Simulation summary

With RPBE//rev-vdW-DF2, we obtain for Ir(CH2CHCH) on Si-terminated IrSi(011) (cell axes b < a < c) pre-covered with 15.3 Si/nm² (in-plane cell area 1.57 nm²) (remark: the same calculation in rev-vdW-DF2 missed its lab check on clean surfaces; the surface itself rearranges; the layer is metastable; it binds differently on the clean surface) an adsorption energy difference from the bare surface (positive if weaker) of -1.89 eV.

Calculations on the As interstitial (As_i) in ordered ZnSe0.25S0.75 [P-43m, #215] (alloy with ordered site occupancies) with DD-RSH-CAM (remark: a lower state may be missing; this method missed its lab check) yield a lowest thermodynamically stable charge state of -1 e.

Calculations on interstitial-type C defect near the boundary of non-crystalline SiO2 on non-crystalline InGaZnO4 (1.4 Å into amorphous InGaZnO4 from interface 2, bonded to 1 Ga + 2 O at charge +2 and to 2 O + 1 Zn at charge 0) with HSE06 hybrid DFT (remark: one site in one model; the defect moves or rebonds away from this site) yield a net spin moment of the cell at charge 0 of 0.00 Bohr magnetons, a C–O bond length, the shortest bond of the C atom, in charge state 0 of 1.271 Å and an intrinsic atomic orbital (IAO) partial charge of C in charge state 0 of 0.11 e.

With rev-vdW-DF2, we obtain for a 2-atom Fe cluster on hydroxylated monoclinic HfO2(-111), with 2.3 terminal OH and 2.3 bridging OH per nm² (lowest form found, unreacted with the surface) (remark: the same calculation in r2SCAN+rVV10 missed its lab check; may include a change of the surface itself; a cluster changed between flat and heaped in this method) a per-atom dissociation energy of the supported cluster into isolated adatoms of 0.78 eV, a detachment energy of one atom to an isolated adatom of 1.55 eV, an excess energy per atom relative to the bulk metal of 2.44 eV and an average binding energy per atom of the supported cluster, free-atom reference (positive = bound) of 2.59 eV.

Calculations on substitutional Ag on the In site (AgIn) in bixbyite In2O3 [Ia-3, #206] (charge +1, spin 1/2, on the In site with 6 O at a mean 2.18 Å, about Ci symmetry, nucleus: O with 1 Ag at 2.04 Å and 3 In at 2.21 to 2.26 Å, 2.04 Å from the atom with the most spin, mean of 4 alike) with PBEsol on HSE06 geometries yield an isotropic hyperfine parameter a for ¹⁷O of -7.74 MHz, an anisotropic ¹⁷O hyperfine coupling constant b (A∥ = a + 2b) of -5.97 MHz, a C_Q(¹⁷O) of -6.69 MHz and a spin density integrated over the atom's Voronoi cell of 0.034 electrons.

Calculations on substitutional Hg on the Ge site (HgGe) in argutite (GeO2) (charge +1, spin 1/2, about D2h symmetry) with HSE06 hybrid DFT yield an integrated spin density summed over all Ge sites of 0.00 electrons, an integrated spin density summed over all Hg sites of 0.23 electrons and an integrated spin density summed over all O sites of 0.76 electrons.

With binary-encounter-Bethe (BEB) theory on G0W0 levels//ωB97X-D3(BJ), we obtain for gaseous PtCl(CO)2 (name: dicarbonylchloroplatinum) (remark: not checked against measurements) a maximum total electron ionization cross section σ_max of 15.6 Å² and an incident electron energy at maximum ionization cross section of 80 eV.

Calculations on an O atom (bonded to 1 Ga and 2 Zn; 3.56 Å from the defect) (the lower in coupling of 2 such) at an O vacancy holding one H (charge +1; as H on metal; the missing O was bonded to 2 Ga and 1 Zn; nearest metals Ga at 1.8 Å, Zn at 2.0 Å, Ga at 2.8 Å, Ga at 3.5 Å and Ga at 3.6 Å) in amorphous Ga-Zn-O with Ga:Zn = 1:1 with HSE06 on r²SCAN geometries (remark: such values missed their lab check; a learned potential made the glass) yield a C_Q (e²qQ/h) of ¹⁷O of 3.91 MHz.

With DFT (PBEsol), we obtain for cation-codoped polar orthorhombic Hf0.5Zr0.5O2 containing Ba (3.12% of cation sites) and Ta (6.25% of cation sites) (stress-free, one Zr15Hf14Ta2BaO64 SQS, homogeneous ferroelectric reversal, oxygen shifting across the cation planes via the Pbcm phase) (remark: not checked against measurements) a polarization switching barrier of 130.7 meV per formula unit, a reaction energy of polarization switching, E_final − E_initial, without dopant rearrangement of -1.2 meV per formula unit and a c-axis spontaneous polarization, half the polarization change on switching of 66.5 μC cm⁻².

Calculations on cation-codoped polar orthorhombic HfO2 containing Y (6.25% of cation sites) and Mo (3.12% of cation sites) (stress-free, one Hf29Y2MoO64 SQS, homogeneous ferroelectric reversal, oxygen shifting across the cation planes via the Pbcm phase) with DFT (PBEsol) (remark: not checked against measurements) yield a polarization switching barrier of 160.5 meV per formula unit, a reaction energy of polarization switching, E_final − E_initial, without dopant rearrangement of 1.5 meV per formula unit and a c-axis spontaneous polarization, half the polarization change on switching of 67.8 μC cm⁻².

Calculations on Zr randomly substituted for Rh in Rh [Fm-3m, #225] (defect-to-lattice-site ratio 5.8:100) with r²SCAN on PBEsol geometries yield an approximate relative contribution of rhodium to the PDOS at E_F of 99 % and an approximate relative contribution of zirconium to the PDOS at E_F of 1 %.

Calculations on interstitial O in zinc-blende ZnSe [F-43m] with DD-RSH-CAM (remark: a lower state may be missing; this method missed its lab check) yield a charge-state transition level (+/0) referenced to the VBM of 0.45 eV and a charge-state transition level (+/0) under the CBM of 2.63 eV.

With r2SCAN meta-GGA, we obtain for F bound to a monovacancy in Re [P63/mmc, #194] (vacancies in thermal equilibrium, HF and H2 partial pressures of 1 bar each, neglecting compound formation) (remark: not checked against measurements) a log10 of the fluorine solubility (atoms per host atom) at 100 °C of -61.4, a log10 of the fluorine solubility (atoms per host atom) at 400 °C of -36.0 and a log10 of the fluorine solubility (atoms per host atom) at 800 °C of -24.1.

Calculations on diffusion of the interstitial C along the coincidence interface of RuAl(110) with Si-terminated 3C-SiC(111) (periodic interface cell with 13:20 surface cells, 16.1° between the lattices, SiC strain 0.8% × -1.3%) with r2SCAN meta-GGA (remark: this method missed its lab check; an idealized interface) yield a migration barrier along [001] of 1.69 eV, a migration barrier along [1-10] of 1.69 eV, a minimum migration barrier over directions, relative to the bulk value of -0.03 eV and a migration barrier in the easiest direction minus the bulk's, plus the segregation energy of -0.20 eV.

Calculations on Si3Ge (P-4m2) with Tl on 4.17% of the Si sites (1.5×10²¹ cm⁻³) (ordered alloy, periodic array of neutral dopants, site beside 2 Si and 2 Ge, at the undoped r2SCAN lattice, site symmetry mm2, no spin-orbit coupling) with TASK on r²SCAN geometries (remark: the same calculation in HSE06 missed its lab check; another form is close in energy, and other methods may prefer it; the band is ill-defined at some k-points; the mass is rough, as the band is strongly mixed) yield a m*_h,opt of 0.353 mₑ and an ω_p (unscreened) of 2.43 eV.

With HSE06 hybrid DFT, we obtain for substitutional Ge on the Si site paired with substitutional Sn on the Si site (GeSi–SnSi) in quartz (O2Si) [P3221, #154] (charge -1, spin 1/2, about C1 symmetry, nucleus: O with 1 Si at 1.59 Å and 1 Sn at 2.02 Å, 2.02 Å from the atom with the most spin) (remark: a lower, rearranged state exists) an isotropic hyperfine parameter a for ¹⁷O of -118 MHz, an anisotropic ¹⁷O hyperfine coupling constant b (A∥ = a + 2b) of -24.9 MHz, a spin density integrated over the atom's Voronoi cell of 0.156 electrons, a s-orbital spin population in the atom's PAW sphere of 0.014 electrons and a p-projected spin magnetization within the atom's PAW sphere of 0.121 electrons.